First-principles data

PBEsol run on Zr2GaBi (Amm2, orthorhombic), +3% shear deformation between [001] and [010] finished: mean distance to the nearest neighbour = 2.747 Å, shortest distance from Ga to its first shell of neighbours = 2.640 Å, longest distance from Ga to its first shell of neighbours = 2.860 Å
PBEsol run on PbPSe3, freestanding sheet finished: mean distance to the nearest neighbour = 2.378 Å, height between the outermost atoms = 3.499 Å, lattice constant a = 6.848 Å, mean distance from the Se site to its first shell of neighbours = 2.210 Å
PBEsol run on NbSSe, sheet finished: mean distance to the nearest neighbour = 2.499 Å, height between the outermost atoms = 3.220 Å, lattice constant a = 3.360 Å, mean distance from the Nb site to its 6 nearest neighbours = 2.523 Å
PBEsol run on NiSe, sheet finished: mean distance to the nearest neighbour = 2.337 Å, height between the outermost atoms = 2.983 Å, lattice constant a = 3.598 Å, mean distance from the Ni site to its 8 nearest neighbours = 2.441 Å
PBE run on BaCrSb2 (I4/mmm, tetragonal), +1.5% [001] uniaxial strain, lateral dimensions fixed finished: mean distance to the nearest neighbour = 3.054 Å, shortest distance from Sb to its first shell of neighbours = 2.759 Å, longest distance from Sb to its first shell of neighbours = 3.118 Å
PBE+D3(BJ) run on WMo2ReS8 (P3m1), +1.5% shear strain between [1-100] and [11-20] finished: mean distance to the nearest neighbour = 2.395 Å, shortest distance from S to its first shell of neighbours = 2.389 Å, longest distance from S to its first shell of neighbours = 2.413 Å
r²SCAN run on MgCuO2 (P-6m2), -1% biaxial strain in the (0001) plane (remark: doubtful: the k-mesh, or the interpolation on it, may be too coarse) finished: mean distance to the nearest neighbour = 2.004 Å, shortest distance from Cu to its first shell of neighbours = 2.004 Å, longest distance from Cu to its first shell of neighbours = 2.050 Å
PBEsol run on Ga2NAs (P-4m2), on the lattice of Ga2NP finished: mean distance to the nearest neighbour = 2.086 Å, mean distance from the As site to its 4 nearest neighbours = 2.323 Å
PBEsol run on TiCrC2 (P4/mmm, tetragonal), lattice parameters set to TiNbC2 values finished: mean distance to the nearest neighbour = 2.182 Å, mean distance from the Cr site to its 6 nearest neighbours = 2.190 Å
PBEsol run on FeCo2Cu (P4/mmm), on the lattice of FeCo2Pd finished: mean distance to the nearest neighbour = 2.559 Å, mean distance from the Cu site to its 12 nearest neighbours = 2.562 Å
r²SCAN run on Pb2SiSe4 (P21/c, monoclinic), +3% [001] uniaxial strain, lateral dimensions fixed finished: mean distance to the nearest neighbour = 2.458 Å, shortest distance from Se to its first shell of neighbours = 2.273 Å, longest distance from Se to its first shell of neighbours = 2.293 Å
PBE run on Cu2GaN2I (I-4m2, tetragonal), lattice parameters set to Cu2AlN2I values finished: mean distance to the nearest neighbour = 2.166 Å, mean distance from the Ga site to its 4 nearest neighbours = 2.043 Å